Compound  System  Method  Remark  C_Q (e²qQ/h) of ⁶⁷Zn [MHz]
amorphous InGaZnO4 of low density (4.75 g/cm³)  Zn atom (bonded to 4 O; 2.68 Å from the defect) at interstitial H (charge -1; as a hydroxyl; nearest metals Ga at 2.4 Å, In at 2.5 Å, Zn at 2.7 Å, In at 2.9 Å and In at 3.0 Å)  HSE06 on r2SCAN geometries  such values missed their lab check; a learned potential made the glass; metals trap two of the electrons, and in HSE06 such forms are almost never as stable as charge +1; the sign means little, as η is near 1  29.2